| Crystal | Symmetry | Theory | Result |
|---|---|---|---|
| TlAg2TaS4 | Ama2 | r²SCAN+rVV10 | occupation n_3p per S atom 4.6; mean energy of the filled sulfur 3p states measured from the valence band edge -2.70 eV |
| MnFe3Nb8O24 | P1 | r²SCAN+U | occupation n_3d per Mn atom 5.1; mean energy of the filled manganese 3d states measured from the valence band edge -2.80 eV; occupation n_3d per Fe atom 6.1; mean energy of the filled iron 3d states measured from the valence band edge -3.45 eV; occupation n_4d per Nb atom 2.5; mean energy of the filled niobium 4d states measured from the valence band edge -5.44 eV |
| CuAgAu | C2/m | r²SCAN | occupation n_3d per Cu atom 9.8; occupied Cu 3d band center relative to the Fermi level -2.55 eV; occupation n_4d per Ag atom 9.9; occupied Ag 4d band center relative to the Fermi level -4.81 eV; occupation n_5d per Au atom 9.8; occupied Au 5d band center relative to the Fermi level -4.69 eV |
| C3H7BaN3O3S3 | P21/c | r²SCAN+rVV10 | occupation n_2p per N atom 3.6; mean energy of the filled nitrogen 2p states measured from the valence band edge -4.90 eV; occupation n_1s per H atom 0.4; mean energy of the filled hydrogen 1s states measured from the valence band edge -7.74 eV; occupation n_3p per S atom 4.4; mean energy of the filled sulfur 3p states measured from the valence band edge -1.51 eV |
| K3Nb2AsSe11 | Cc | r²SCAN+rVV10 | occupation n_3p per K atom 6.0; mean energy of the filled potassium 3p states measured from the valence band edge -13.44 eV; occupation n_4d per Nb atom 4.0; occupation n_4s per As atom 1.8; mean energy of the filled arsenic 4s states measured from the valence band edge -10.51 eV; occupation n_4p per As atom 3.0 |
| Nb3VW4 | P4/mmm | r²SCAN | occupation n_4d per Nb atom 4.3; occupied Nb 4d band center relative to the Fermi level -2.17 eV; occupation n_3d per V atom 3.9; occupied V 3d band center relative to the Fermi level -1.51 eV; occupation n_5d per W atom 5.0; occupied W 5d band center relative to the Fermi level -2.04 eV |
| Y2Zn2Se | R-3m | r²SCAN | occupation n_4d per Y atom 2.3; occupied Y 4d band center relative to the Fermi level -2.30 eV; occupation n_3d per Zn atom 9.9; occupied Zn 3d band center relative to the Fermi level -7.22 eV; occupation n_4p per Se atom 4.7; occupied Se 4p band center relative to the Fermi level -4.47 eV |
| ordered Ba0.5Sr0.5PdGa | P-3m1 | r²SCAN | occupation n_4p per Ga atom 2.4; occupied Ga 4p band center relative to the Fermi level -2.10 eV |
| Sc4Ag3 | I4/mmm | r²SCAN | occupation n_3d per Sc atom 1.9; occupied Sc 3d band center relative to the Fermi level -1.22 eV; occupation n_4d per Ag atom 9.8; occupied Ag 4d band center relative to the Fermi level -5.20 eV |
| Na3Au(S2O3)2·2H2O | P21/c | r²SCAN | occupation n_5d per Au atom 9.6; mean energy of the filled gold 5d states measured from the valence band edge -2.29 eV; occupation n_1s per H atom 0.4; mean energy of the filled hydrogen 1s states measured from the valence band edge -7.52 eV; occupation n_3p per S atom 2.9; mean energy of the filled sulfur 3p states measured from the valence band edge -3.25 eV |
| Mn3Sb(PO4)4 | Cm | r²SCAN+U | occupation n_3d per Mn atom 5.0; mean energy of the filled manganese 3d states measured from the valence band edge -3.98 eV; occupation n_5s per Sb atom 1.3; mean energy of the filled antimony 5s states measured from the valence band edge -8.15 eV; occupation n_5p per Sb atom 1.2; mean energy of the filled antimony 5p states measured from the valence band edge -7.24 eV |
| La4Rh7Sb6 | Im-3m | r²SCAN | occupation n_5s per Sb atom 1.5; occupied Sb 5s band center relative to the Fermi level -10.11 eV; occupation n_5p per Sb atom 3.3; occupied Sb 5p band center relative to the Fermi level -3.69 eV |
| K6MnTe4 | P63mc | r²SCAN+rVV10 | occupation n_3p per K atom 6.0; mean energy of the filled potassium 3p states measured from the valence band edge -13.96 eV; occupation n_3d per Mn atom 5.4; mean energy of the filled manganese 3d states measured from the valence band edge -2.60 eV; occupation n_5s per Te atom 1.8; mean energy of the filled tellurium 5s states measured from the valence band edge -9.61 eV |
| Mn6Ga5 | P63/mmc | r²SCAN | occupation n_3d per Mn atom 5.7; occupied Mn 3d band center relative to the Fermi level -2.82 eV; occupation n_4s per Ga atom 1.3; occupied Ga 4s band center relative to the Fermi level -6.80 eV; occupation n_4p per Ga atom 2.5; occupied Ga 4p band center relative to the Fermi level -3.44 eV |
| RhOF | Pmmn | r²SCAN+rVV10 | occupation n_4d per Rh atom 7.2; mean energy of the filled rhodium 4d states measured from the valence band edge -2.68 eV; occupation n_2p per O atom 4.8; mean energy of the filled oxygen 2p states measured from the valence band edge -5.62 eV; occupation n_2p per F atom 5.5; mean energy of the filled fluorine 2p states measured from the valence band edge -5.30 eV |
| Ca2PtCu3Ge4 | P-4m2 | r²SCAN | occupation n_5d per Pt atom 9.1; occupied Pt 5d band center relative to the Fermi level -3.88 eV; occupation n_3d per Cu atom 9.7; occupied Cu 3d band center relative to the Fermi level -3.54 eV; occupation n_4s per Ge atom 1.6; occupied Ge 4s band center relative to the Fermi level -8.79 eV |
| Sc2PdGa | Pmma | r²SCAN | occupation n_4p per Ga atom 2.6; occupied Ga 4p band center relative to the Fermi level -2.44 eV |
| Li5Cr2V5O12 | P1 | r²SCAN+U | occupation n_3d per Cr atom 4.2; mean energy of the filled chromium 3d states measured from the valence band edge -3.65 eV; occupation n_3d per V atom 3.3; mean energy of the filled vanadium 3d states measured from the valence band edge -2.25 eV; occupation n_2p per O atom 5.1; mean energy of the filled oxygen 2p states measured from the valence band edge -4.92 eV |
| Tb6FeSb2 | P-62m | r²SCAN+rVV10 | occupation n_5p per Sb atom 3.8; occupied Sb 5p band center relative to the Fermi level -3.06 eV |
| K2RuCl2F4 | C2/m | r²SCAN | occupation n_3p per K atom 6.0; mean energy of the filled potassium 3p states measured from the valence band edge -12.21 eV; occupation n_4d per Ru atom 5.8; mean energy of the filled ruthenium 4d states measured from the valence band edge -3.76 eV; occupation n_3p per Cl atom 5.5; mean energy of the filled chlorine 3p states measured from the valence band edge -2.74 eV |
| dolomite-type SrSn(BO3)2 | - | r²SCAN | occupation n_5s per Sn atom 0.6; mean energy of the filled tin 5s states measured from the valence band edge -7.17 eV; occupation n_5p per Sn atom 0.9; mean energy of the filled tin 5p states measured from the valence band edge -4.65 eV; occupation n_2p per B atom 1.0; mean energy of the filled boron 2p states measured from the valence band edge -4.12 eV |
| Ti2PtC | R-3m | r²SCAN | occupation n_3d per Ti atom 2.8; occupied Ti 3d band center relative to the Fermi level -2.68 eV; occupation n_5d per Pt atom 9.0; occupied Pt 5d band center relative to the Fermi level -3.72 eV; occupation n_2p per C atom 3.4; occupied C 2p band center relative to the Fermi level -3.57 eV |
| Rb2PbBi2 | C2/m | r²SCAN+rVV10 | occupation n_4p per Rb atom 6.0; mean energy of the filled rubidium 4p states measured from the valence band edge -12.26 eV; occupation n_6s per Pb atom 1.8; mean energy of the filled lead 6s states measured from the valence band edge -8.27 eV; occupation n_6p per Pb atom 2.4; mean energy of the filled lead 6p states measured from the valence band edge -2.13 eV |
| Y8In | I4/mmm | r²SCAN | occupation n_4d per Y atom 2.0; occupied Y 4d band center relative to the Fermi level -1.14 eV; occupation n_5s per In atom 1.2; occupied In 5s band center relative to the Fermi level -5.59 eV; occupation n_5p per In atom 2.5; occupied In 5p band center relative to the Fermi level -1.73 eV |
| BaIrAuSb2 | P4/nmm | r²SCAN+rVV10 | occupation n_5s per Sb atom 1.7; occupied Sb 5s band center relative to the Fermi level -9.77 eV; occupation n_5p per Sb atom 3.7; occupied Sb 5p band center relative to the Fermi level -3.45 eV |
| C8H24Cl4N2Pd | P42/mnm | r²SCAN+rVV10 | occupation n_2p per C atom 3.1; mean energy of the filled carbon 2p states measured from the valence band edge -5.66 eV; occupation n_3p per Cl atom 5.5; mean energy of the filled chlorine 3p states measured from the valence band edge -1.94 eV |
| RhPdGe2 | P21/m | r²SCAN | occupation n_4p per Ge atom 2.6; occupied Ge 4p band center relative to the Fermi level -3.81 eV |
| Pt2Cu3Zn3 | Pmmm | r²SCAN | occupation n_5d per Pt atom 9.3; occupied Pt 5d band center relative to the Fermi level -3.71 eV; occupation n_3d per Cu atom 9.8; occupied Cu 3d band center relative to the Fermi level -3.15 eV; occupation n_3d per Zn atom 10; occupied Zn 3d band center relative to the Fermi level -7.77 eV |
| Hf3Ir5B2 | P4/mbm | r²SCAN | occupation n_5d per Hf atom 2.9; occupied Hf 5d band center relative to the Fermi level -3.82 eV; occupation n_5d per Ir atom 7.9; occupied Ir 5d band center relative to the Fermi level -3.99 eV; occupation n_2p per B atom 2.6; occupied B 2p band center relative to the Fermi level -5.50 eV |
| Ag11In9 | P2/m | r²SCAN | occupation n_4d per Ag atom 9.8; occupied Ag 4d band center relative to the Fermi level -5.35 eV; occupation n_5s per In atom 1.3; occupied In 5s band center relative to the Fermi level -5.61 eV; occupation n_5p per In atom 2.2; occupied In 5p band center relative to the Fermi level -3.24 eV |
| Cs3Sn2I5Cl2 | I4/mmm | r²SCAN+rVV10 | occupation n_5p per Cs atom 6.0; mean energy of the filled cesium 5p states measured from the valence band edge -9.24 eV; occupation n_5s per Sn atom 1.9; mean energy of the filled tin 5s states measured from the valence band edge -6.21 eV; occupation n_5p per Sn atom 1.7; occupation n_5p per I atom 5.4 |
| Fe3Co3Ge2 | Pmmm | r²SCAN | occupation n_3d per Fe atom 6.8; occupied Fe 3d band center relative to the Fermi level -2.86 eV; occupation n_3d per Co atom 7.9; occupied Co 3d band center relative to the Fermi level -2.32 eV; occupation n_4s per Ge atom 1.4; occupied Ge 4s band center relative to the Fermi level -9.99 eV |